Calculated properties

[DFT-r2SCAN] ZnInGaO4 (R3m), Au on In's site: distance between Au and its nearest neighbor O in the +2 charge state = 2.03 Å, Δr(Au) from the lattice site, q = +2 = 0.00 Å, distance between Au and its nearest neighbor O in the +1 charge state = 2.05 Å, Δr(Au) from the lattice site, q = +1 = 0.01 Å, distance between Au and its nearest neighbor O in the 0 charge state = 2.06 Å, Δr(Au) from the lattice site, q = 0 = 0.02 Å
[DD-RSH-CAM] c-In2O3, gold interstitial (Au_i): distance between Au and its nearest neighbor O in the +5 charge state = 1.99 Å, distance between Au and its nearest neighbor O in the +4 charge state = 2.00 Å, distance between Au and its nearest neighbor O in the +3 charge state = 2.00 Å, distance between Au and its nearest neighbor O in the +2 charge state = 2.00 Å, distance between Au and its nearest neighbor O in the +1 charge state = 2.00 Å
[DD-RSH-CAM] o-HfO2 (Pca21, orthorhombic), gold interstitial (Au_i): distance between Au and its nearest neighbor O in the +4 charge state = 1.95 Å, distance between Au and its nearest neighbor O in the +3 charge state = 1.94 Å, distance between Au and its nearest neighbor O in the +2 charge state = 2.01 Å, distance between Au and its nearest neighbor O in the +1 charge state = 2.09 Å, distance between Au and its nearest neighbor O in the -1 charge state = 2.41 Å